Simulation summary

Compound & System & Method & Remark & log10 θ_mol,eq (fractional, non-reactive) at 250 °C \\
\hline
clean (0001) facet of Ru & (cyclopentadienyl)tris(dimethylamido)hafnium adsorbed on a full inhibitor layer of acetylacetone (enol) (bound by Hacac → C5H7O2* + ½ H2; 2.5 per nm²), 1.57 nm² supercell, gas pressure 10 Pa & transition-state theory on optB88-vdW//r2SCAN+rVV10 & not checked against measurements; with estimated vibrations & -4.5 \\